crystal	space group	case	functional	remark	result	measured
PrRhGe$_3$	I4mm, tetragonal	-	r2SCAN	-	Δω = ω(compressed) − ω$_0$ of the highest Raman-active mode at 1% linear compression 12.8 1/cm	-
CaAs2O6	P-31m	-	Boltzmann equation in r2SCAN	-	relative coherence contribution to the lattice thermal conductivity at room temperature (BTE, r2SCAN) 1.92 %; κ$_{ph}$ anisotropy ratio (max/min, 300 K, r2SCAN-BTE) 2.80; lattice thermal conductivity along the least conductive direction at room temperature (BTE, r2SCAN) 7.75 W m-1 K-1; average relative linewidth ⟨Γ/ω⟩ at room temperature from the r2SCAN phonon Boltzmann equation 0.85 %; mean phonon thermal conductivity at room temperature calculated with the r2SCAN functional 17.07 W m-1 K-1	-
Rb$_3$CuO$_2$	P2$_1$/c, monoclinic	(10$\bar{2}$) slab	r2SCAN	-	surface formation energy 0.26 J m⁻²	-
β-Mg3As2	P-3m1	-	r2SCAN	-	volumetric mass density 3.51 g/cm^3; E$_{hull}$ (compound itself excluded from the hull) 32 meV atom⁻¹; energy of cohesion 2.94 eV per atom	Mg3As2 (Mn2O3 type, Ia-3): density = 3.148 g/cm³
Mn$_3$O$_5$(OH)	Cm, monoclinic	(301) slab	r2SCAN	may be polar	surface formation energy 0.83 J m⁻²	-
YHf$_3$N$_4$	Cmmm, orthorhombic	(201) slab	r2SCAN	-	work function 1.77 eV	-
Al(SO$_4$)F	P$\bar{1}$, triclinic	-	r2SCAN+rVV10	-	shear modulus of elasticity 49 GPa; Young's modulus 123 GPa	-
Y$_5$BS$_4$	I4/m, tetragonal	(310) slab	r2SCAN	-	work function 2.58 eV	-
FeCo$_2$	P4/mmm, tetragonal	-	r2SCAN	-	volumetric mass density 8.58 g/cm^3; E$_{hull}$ (compound itself excluded from the hull) 11 meV atom⁻¹; energy of cohesion 4.83 eV per atom; DOS(E$_F$) 0.70 per eV per atom	-
RaCuCdF$_7$	P2$_1$/c, monoclinic	temperature: 300, mass of: Ra, mass: 137.3	Boltzmann equation in r2SCAN+U, with Ra's mass set to 137.3	without scattering by spins	b-axis lattice thermal conductivity κ$_l$ at room temperature from Boltzmann transport theory in r2SCAN+U, with one element assigned a different mass 0.97 W m-1 K-1; phonon thermal conductivity in the c direction at room temperature from the BTE with r2SCAN+U force constants and an artificial mass for one element 0.88 W m-1 K-1	-
ordered AgGaTe$_{0.5}$Se$_{1.5}$	C2, monoclinic	-	ensemble Monte Carlo (on r2SCAN's valleys corrected by HSE06)	-	electron velocity roll-off from the peak field E$_p$ to 2E_p 34 %; maximum of the electron velocity–field curve 1.79 10⁷ cm/s; electric field to reach 90% of the maximum electron drift velocity 11 kV/cm; Monte Carlo electron mobility along the field 1700 cm2/V·s; threshold field E$_{th}$ for peak electron velocity 15 kV/cm; mean electron energy ⟨E⟩ (F = 100 kV/cm) 0.923 eV	-
AcN	P6$_3$mc, hexagonal	(11$\bar{2}$0) slab	r2SCAN+rVV10	-	valence band maximum below the vacuum level 1.86 eV	-
Al6MoO12	R-3	-	r2SCAN	-	formation enthalpy -2.90 eV per atom	-
LiPF$_6$·3H$_2$O	P6$_3$mc, hexagonal	(20$\bar{2}$1) slab	r2SCAN+rVV10	-	surface formation energy 0.26 J m⁻²	-
Rh$_2$Sn$_3$S$_3$	R$\bar{3}$, rhombohedral	-	r2SCAN	-	magnetization M 0.00 μB per atom	-
LiTlS	P4/nmm, tetragonal	-	r2SCAN+rVV10	-	volumetric mass density 6.29 g/cm^3; energy of cohesion 3.27 eV per atom	-